{"compound": "B₂Cr₂Sc", "space_group": "#139", "method": "DFT (r2SCAN)", "mean Bader charge (Sc) [e]": 1.62, "mean Bader charge (Cr) [e]": 0.38, "mean Bader charge (B) [e]": -1.19}